DFT results

| crystal | symmetry | system | method | remark | electron affinity [eV] | expt. |
|---|---|---|---|---|---|---|
| In3PAs2 | C2221 | (110) surface, 17.1 Å film | TPSS | - | 3.90 | - |
| LiNO2 | Imm2 | (110) surface, 13.9 Å film | GGA-PBE | - | 4.21 | - |
| WMoS3Se | Cm | sheet, 2 layers | PBE0@PBE | doubtful | 3.87 | - |
| Ruddlesden-Popper Sr₂TiO₄ (001) surface | - | 6.3 Å slab | GGA-PBEsol | - | 2.13 | - |
| GaS | No. 166 | 2D slab, 3-layer stack | r2SCAN+D3(BJ) | - | 3.70 | - |
| chalcopyrite CuBS₂ (110) surface | - | 3.5 Å slab | GGA-PBEsol | - | 3.78 | - |
| InGaAlAs₃ (010) surface | No. 44 | 10.3 Å slab | SCAN | - | 4.18 | - |
| CdMnCl₄ | No. 12 | 2D slab, 2-layer stack | LDA | - | 4.68 | - |
| GeBi₂Te₄ | No. 166 | 2D slab, 2-layer stack | PW91 | - | 4.25 | - |
| chalcopyrite CuGaSe₂ (110) surface | - | 7.9 Å slab | GGA-PBEsol | - | 4.07 | CuGaSe2 (I-42d): electron affinity 4 eV |
| CuPt-ordered Ga₀.₅Al₀.₅As (11-20) surface | - | 18.0 Å slab | PW91 | - | 4.11 | - |
| Li₂PbGeS₄ (100) surface | No. 121 | 13.0 Å slab | HSE06@PBE | - | 4.02 | - |